Computed values

tetragonal Ga6 Mg1 Sc1 in P4/mmm, no. 123, lead incorporated on the gallium sublattice (Pb_Ga) (site 1 of 2), substitution level 1/24 / HSE03 / density of states within about 0.4 eV of the Fermi level: 0.364 states/eV per atom
tetragonal La4 Pd1 Zn1 in P4/mcc, no. 124 / EV93 / density of states within about 0.4 eV of the Fermi level: 1.316 states/eV per atom
rhombohedral Hf5 N8 Sc3 in R-3m, no. 166 / HSE06 hybrid DFT / density of states within about 0.4 eV of the Fermi level: 0.214 states/eV per atom
tetragonal P5 Ti4 in I4/m, no. 87 / MS-B86bl / density of states within about 0.4 eV of the Fermi level: 0.400 states/eV per atom
trigonal Ge2 Pt1 Zr6 in P31m, no. 157, neutral vacancy on the zirconium sublattice (V_Zr) (4-fold site), simulation box of 27 atoms / r2SCAN meta-GGA / density of states within about 0.4 eV of the Fermi level: 0.883 states/eV per atom
tetragonal Nb3 Si2 in P4/mbm, no. 127, rhenium incorporated on the silicon sublattice (Re_Si), substitution level 1/12 / MN15-L / density of states within about 0.4 eV of the Fermi level: 0.520 states/eV per atom
monoclinic tungsten monoboride in C2/c, no. 15, bromine incorporated on the boron sublattice (Br_B), substitution level 1/14 / r2SCAN meta-GGA / density of states within about 0.4 eV of the Fermi level: 0.354 states/eV per atom
tetragonal Al3 Co1 Ir1 Rh1 in P4mm, no. 99, platinum incorporated on the iridium sublattice (Pt_Ir), substitution level 1/4 / BLYP / density of states within about 0.4 eV of the Fermi level: 0.361 states/eV per atom / spin polarisation near the Fermi level: 10.45 % / net spin moment of the cell: 1.56 μB / largest spin moment on one atom: 0.465 μB
trigonal C3 Ga2 N3 V8 in P-3m1, no. 164, boron incorporated on the carbon sublattice (B_C) (site 1 of 2), B doping level: 11.1% / r²SCAN+D3(BJ)-ATM / density of states within about 0.4 eV of the Fermi level: 0.605 states/eV per atom
hexagonal C2 Ga1 V3 in P63/mmc, no. 194 / HSEsol / density of states within about 0.4 eV of the Fermi level: 0.383 states/eV per atom
tetragonal La1 Ni1 Sb2 in P4/nmm, no. 129, neutral antimony self-interstitial (Sb_i), simulation box of 32 atoms / HSE06 hybrid DFT / density of states within about 0.4 eV of the Fermi level: 0.348 states/eV per atom
tetragonal Al4 Mo1 Ti1 in I-4m2, no. 119 / DFT-LDA / density of states within about 0.4 eV of the Fermi level: 0.648 states/eV per atom